Relaxed structures from a DFT study of Si2H6 adsorbed on Ru(10-15) precovered with 5.9 Si per nm²

They can include metastable forms and reference structures, such as a clean host or a free molecule. Learned potentials proposed many of the starting structures, and made any amorphous part.

A slab (H6Ru80Si10), relaxed in rev-vdW-DF2 with the first 40 atoms held:
96
Lattice="12.5651 0 0 -1.1695 10.7792 0 0 0 25" pbc="T T F"
Ru 6.883 0.747 6
Ru 6.591 3.442 6
Ru 6.299 6.136 6
Ru 6.006 8.831 6
Ru 0.308 0.034 6.134
Ru 0.016 2.728 6.134
Ru -0.276 5.423 6.134
Ru -0.569 8.118 6.134
Ru 4.544 1.856 6.803
Ru 4.252 4.551 6.803
Ru 3.96 7.246 6.803
Ru 3.667 9.941 6.803
Ru 10.535 1.143 6.937
Ru 10.242 3.838 6.937
Ru 9.95 6.533 6.937
Ru 9.657 9.227 6.937
Ru 2.498 0.271 7.607
Ru 2.205 2.966 7.607
Ru 1.913 5.661 7.607
Ru 1.621 8.355 7.607
Ru 8.196 2.252 7.741
Ru 7.903 4.947 7.741
Ru 7.611 7.642 7.741
Ru 7.318 10.337 7.741
Ru 0.159 1.381 8.411
Ru -0.134 4.075 8.411
Ru -0.426 6.77 8.411
Ru -0.718 9.465 8.411
Ru 6.149 0.667 8.544
Ru 5.857 3.362 8.544
Ru 5.564 6.057 8.544
Ru 5.272 8.752 8.544
Ru 10.385 2.49 9.214
Ru 10.092 5.185 9.214
Ru 9.8 7.88 9.214
Ru 9.508 10.574 9.214
Ru 3.81 1.777 9.348
Ru 3.518 4.471 9.348
Ru 3.225 7.166 9.348
Ru 2.933 9.861 9.348
Ru 8.299 0.901 10.005
Ru 8.011 3.597 9.996
Ru 7.722 6.288 9.996
Ru 7.424 8.983 10.008
Ru 1.769 0.191 10.182
Ru 1.467 2.886 10.179
Ru 1.185 5.582 10.186
Ru 0.89 8.276 10.182
Ru 5.412 7.406 10.842
Ru 5.995 2.013 10.854
Ru 5.701 4.705 10.854
Ru 5.126 10.099 10.856
Ru 11.973 1.298 10.961
Ru 11.681 3.997 10.965
Ru 11.389 6.688 10.964
Ru 11.099 9.381 10.962
Ru 3.666 3.139 11.546
Ru 3.978 0.437 11.556
Ru 3.393 5.824 11.573
Ru 9.036 7.793 11.649
Ru 3.095 8.503 11.56
Ru 9.614 2.406 11.652
Ru 9.326 5.099 11.652
Ru 8.742 10.491 11.651
Ru 1.543 1.539 12.512
Ru 1.259 4.229 12.518
Ru 0.964 6.921 12.515
Ru 0.671 9.611 12.518
Ru 7.633 0.822 12.574
Ru 7.333 3.53 12.613
Ru 7.012 6.22 12.593
Ru 6.735 8.895 12.59
Ru 11.777 2.643 13.185
Ru 11.478 5.336 13.188
Ru 11.183 8.028 13.185
Ru 10.894 10.722 13.186
Ru 4.717 7.291 13.33
Ru 5.26 1.921 13.446
Ru 4.97 4.645 13.367
Ru 4.392 9.969 13.447
Si 9.881 1.071 13.731
Si 9.58 3.766 13.744
Si 9.268 6.458 13.744
Si 8.977 9.15 13.744
Si 3.291 0.361 13.82
Si 3.038 3.046 13.851
Si 2.748 5.75 13.886
Si 2.447 8.426 13.854
H 6.212 3.372 14.114
H 5.087 9.799 15.021
Si 6.219 0.732 15.29
H 7.607 0.87 15.839
H 3.389 0.406 16.636
Si 4.753 0.794 17.139
H 4.67 2.185 17.684
H 3.96 10.649 18.254

A slab (H6Ru80Si10), relaxed in rev-vdW-DF2 with the first 40 atoms held:
96
Lattice="12.5651 0 0 -1.1695 10.7792 0 0 0 25" pbc="T T F"
Ru 6.883 0.747 6
Ru 6.591 3.442 6
Ru 6.299 6.136 6
Ru 6.006 8.831 6
Ru 0.308 0.034 6.134
Ru 0.016 2.728 6.134
Ru -0.276 5.423 6.134
Ru -0.569 8.118 6.134
Ru 4.544 1.856 6.803
Ru 4.252 4.551 6.803
Ru 3.96 7.246 6.803
Ru 3.667 9.941 6.803
Ru 10.535 1.143 6.937
Ru 10.242 3.838 6.937
Ru 9.95 6.533 6.937
Ru 9.657 9.227 6.937
Ru 2.498 0.271 7.607
Ru 2.205 2.966 7.607
Ru 1.913 5.661 7.607
Ru 1.621 8.355 7.607
Ru 8.196 2.252 7.741
Ru 7.903 4.947 7.741
Ru 7.611 7.642 7.741
Ru 7.318 10.337 7.741
Ru 0.159 1.381 8.411
Ru -0.134 4.075 8.411
Ru -0.426 6.77 8.411
Ru -0.718 9.465 8.411
Ru 6.149 0.667 8.544
Ru 5.857 3.362 8.544
Ru 5.564 6.057 8.544
Ru 5.272 8.752 8.544
Ru 10.385 2.49 9.214
Ru 10.092 5.185 9.214
Ru 9.8 7.88 9.214
Ru 9.508 10.574 9.214
Ru 3.81 1.777 9.348
Ru 3.518 4.471 9.348
Ru 3.225 7.166 9.348
Ru 2.933 9.861 9.348
Ru 8.297 0.901 10.012
Ru 8.008 3.599 10.007
Ru 7.723 6.291 9.996
Ru 7.424 8.983 10.008
Ru 1.765 0.192 10.178
Ru 1.471 2.888 10.181
Ru 1.188 5.582 10.186
Ru 0.888 8.275 10.18
Ru 5.705 4.705 10.844
Ru 5.412 7.408 10.844
Ru 6.001 2.009 10.861
Ru 5.122 10.104 10.861
Ru 11.975 1.299 10.963
Ru 11.682 3.996 10.964
Ru 11.391 6.688 10.964
Ru 11.098 9.381 10.961
Ru 3.971 0.432 11.547
Ru 9.621 2.411 11.648
Ru 3.676 3.138 11.555
Ru 9.331 5.104 11.647
Ru 3.403 5.823 11.581
Ru 9.039 7.794 11.647
Ru 3.094 8.504 11.555
Ru 8.743 10.489 11.648
Ru 1.546 1.533 12.515
Ru 1.258 4.23 12.517
Ru 0.967 6.918 12.516
Ru 0.67 9.611 12.513
Ru 7.633 0.827 12.59
Ru 7.323 3.533 12.587
Ru 7.005 6.212 12.6
Ru 6.743 8.897 12.587
Ru 11.772 2.645 13.19
Ru 11.478 5.337 13.189
Ru 11.187 8.027 13.186
Ru 10.893 10.72 13.189
Ru 4.994 4.652 13.339
Ru 4.705 7.305 13.34
Ru 5.275 1.984 13.464
Ru 4.41 9.972 13.467
Si 9.881 1.074 13.715
Si 9.567 3.777 13.739
Si 9.266 6.458 13.74
Si 8.984 9.141 13.739
Si 3.311 0.357 13.816
Si 3.023 3.062 13.846
Si 2.442 8.436 13.847
Si 2.753 5.751 13.888
H 5.94 2.484 14.927
H 5.17 9.609 14.921
Si 6.103 0.66 15.333
H 8.76 2.182 16.343
H 7.865 10.534 16.336
H 5.083 0.549 16.434
Si 8.079 0.875 16.603
H 7.701 0.827 18.053

A slab (H6Ru80Si10), relaxed in rev-vdW-DF2 with the first 40 atoms held:
96
Lattice="12.5651 0 0 -1.1695 10.7792 0 0 0 25" pbc="T T F"
Ru 6.883 0.747 6
Ru 6.591 3.442 6
Ru 6.299 6.136 6
Ru 6.006 8.831 6
Ru 0.308 0.034 6.134
Ru 0.016 2.728 6.134
Ru -0.276 5.423 6.134
Ru -0.569 8.118 6.134
Ru 4.544 1.856 6.803
Ru 4.252 4.551 6.803
Ru 3.96 7.246 6.803
Ru 3.667 9.941 6.803
Ru 10.535 1.143 6.937
Ru 10.242 3.838 6.937
Ru 9.95 6.533 6.937
Ru 9.657 9.227 6.937
Ru 2.498 0.271 7.607
Ru 2.205 2.966 7.607
Ru 1.913 5.661 7.607
Ru 1.621 8.355 7.607
Ru 8.196 2.252 7.741
Ru 7.903 4.947 7.741
Ru 7.611 7.642 7.741
Ru 7.318 10.337 7.741
Ru 0.159 1.381 8.411
Ru -0.134 4.075 8.411
Ru -0.426 6.77 8.411
Ru -0.718 9.465 8.411
Ru 6.149 0.667 8.544
Ru 5.857 3.362 8.544
Ru 5.564 6.057 8.544
Ru 5.272 8.752 8.544
Ru 10.385 2.49 9.214
Ru 10.092 5.185 9.214
Ru 9.8 7.88 9.214
Ru 9.508 10.574 9.214
Ru 3.81 1.777 9.348
Ru 3.518 4.471 9.348
Ru 3.225 7.166 9.348
Ru 2.933 9.861 9.348
Ru 8.302 0.901 9.998
Ru 8.009 3.598 9.994
Ru 7.718 6.292 9.997
Ru 7.427 8.985 9.997
Ru 1.766 0.193 10.185
Ru 1.466 2.889 10.195
Ru 1.176 5.579 10.191
Ru 0.892 8.275 10.194
Ru 5.996 2.012 10.847
Ru 5.702 4.712 10.845
Ru 5.414 7.404 10.849
Ru 5.122 10.099 10.847
Ru 11.97 1.287 10.957
Ru 11.679 3.986 10.999
Ru 11.386 6.696 10.968
Ru 11.088 9.385 10.982
Ru 3.97 0.434 11.566
Ru 9.609 2.404 11.637
Ru 3.675 3.125 11.555
Ru 9.317 5.107 11.647
Ru 3.383 5.822 11.562
Ru 9.033 7.798 11.647
Ru 3.094 8.517 11.568
Ru 8.741 10.488 11.642
Ru 1.586 1.535 12.547
Ru 1.285 4.237 12.524
Ru 0.964 6.931 12.502
Ru 0.673 9.609 12.508
Ru 7.575 0.82 12.605
Ru 7.276 3.517 12.592
Ru 6.993 6.213 12.603
Ru 6.708 8.907 12.601
Ru 11.177 8.06 13.191
Ru 10.854 10.69 13.232
Ru 11.696 2.654 13.316
Ru 4.984 4.637 13.35
Ru 11.448 5.359 13.275
Ru 4.694 7.329 13.349
Ru 4.407 10.016 13.345
Ru 5.274 1.931 13.356
Si 9.816 1.054 13.713
Si 9.467 3.76 13.703
Si 9.232 6.475 13.726
Si 8.951 9.14 13.757
Si 3.362 0.341 13.879
Si 3.082 3.067 13.863
Si 2.769 5.77 13.867
Si 2.459 8.444 13.88
H 0.363 1.452 13.966
H -0.572 5.613 14.92
Si 11.998 3.951 15.304
H 2.419 2.98 16.004
H 10.918 3.975 16.355
Si 1.379 3.897 16.63
H 2.059 5.224 16.773
H 1.072 3.353 17.99

A slab (H6Ru80Si10), relaxed in rev-vdW-DF2 with the first 40 atoms held:
96
Lattice="12.5651 0 0 -1.1695 10.7792 0 0 0 25" pbc="T T F"
Ru 6.883 0.747 6
Ru 6.591 3.442 6
Ru 6.299 6.136 6
Ru 6.006 8.831 6
Ru 0.308 0.034 6.134
Ru 0.016 2.728 6.134
Ru -0.276 5.423 6.134
Ru -0.569 8.118 6.134
Ru 4.544 1.856 6.803
Ru 4.252 4.551 6.803
Ru 3.96 7.246 6.803
Ru 3.667 9.941 6.803
Ru 10.535 1.143 6.937
Ru 10.242 3.838 6.937
Ru 9.95 6.533 6.937
Ru 9.657 9.227 6.937
Ru 2.498 0.271 7.607
Ru 2.205 2.966 7.607
Ru 1.913 5.661 7.607
Ru 1.621 8.355 7.607
Ru 8.196 2.252 7.741
Ru 7.903 4.947 7.741
Ru 7.611 7.642 7.741
Ru 7.318 10.337 7.741
Ru 0.159 1.381 8.411
Ru -0.134 4.075 8.411
Ru -0.426 6.77 8.411
Ru -0.718 9.465 8.411
Ru 6.149 0.667 8.544
Ru 5.857 3.362 8.544
Ru 5.564 6.057 8.544
Ru 5.272 8.752 8.544
Ru 10.385 2.49 9.214
Ru 10.092 5.185 9.214
Ru 9.8 7.88 9.214
Ru 9.508 10.574 9.214
Ru 3.81 1.777 9.348
Ru 3.518 4.471 9.348
Ru 3.225 7.166 9.348
Ru 2.933 9.861 9.348
Ru 8.305 0.903 10.005
Ru 8.012 3.595 10.005
Ru 7.715 6.291 10.008
Ru 7.422 8.984 10.008
Ru 1.766 0.192 10.181
Ru 1.474 2.887 10.18
Ru 1.184 5.581 10.179
Ru 0.891 8.277 10.179
Ru 5.99 2.014 10.834
Ru 5.711 4.715 10.848
Ru 5.128 10.093 10.847
Ru 5.409 7.403 10.867
Ru 11.974 1.299 10.963
Ru 11.685 3.992 10.961
Ru 11.39 6.687 10.957
Ru 11.099 9.385 10.962
Ru 3.972 0.446 11.561
Ru 9.624 2.407 11.648
Ru 3.683 3.112 11.56
Ru 3.392 5.823 11.554
Ru 3.1 8.515 11.554
Ru 9.328 5.103 11.651
Ru 9.035 7.797 11.65
Ru 8.744 10.491 11.651
Ru 1.546 1.531 12.512
Ru 1.257 4.223 12.519
Ru 0.961 6.919 12.511
Ru 0.672 9.617 12.519
Ru 7.614 0.838 12.581
Ru 7.324 3.508 12.582
Ru 7.048 6.217 12.574
Ru 6.755 8.91 12.575
Ru 11.767 2.64 13.186
Ru 11.479 5.333 13.184
Ru 11.189 8.03 13.185
Ru 10.894 10.727 13.188
Ru 5.288 1.937 13.322
Ru 4.998 4.577 13.437
Ru 4.403 10.075 13.435
Ru 4.71 7.328 13.536
Si 9.855 1.069 13.746
Si 9.563 3.763 13.746
Si 9.286 6.459 13.739
Si 8.994 9.157 13.738
Si 2.723 5.757 13.824
Si 2.433 8.433 13.825
Si 3.315 0.369 13.853
Si 3.025 3.042 13.853
H 5.785 4.26 14.903
H 5.115 10.55 14.899
Si 5.58 5.989 15.347
Si 5.275 8.821 15.347
H 6.961 6.134 15.906
H 6.654 8.973 15.908
H 4.705 5.803 16.552
H 4.377 8.819 16.551
